crystal  case  functional  remark  energy of mixing from AgBiCl4 and NaBiCl4 as such sheets [meV/atom]
Bi2AgNaCl8  freestanding sheet  revPBE  doubtful: it includes the strain energy of another functional's geometry  -1.066